DFT results

CaTiIr2 (P4/mmm) by PBEsol -> bulk modulus 149 GPa
MgZr3Ir2NiAl2 (Amm2, #38) by r2SCAN -> electron-phonon coupling constant λ 0.603, electrons' mean free path at 300 K 3.626 nm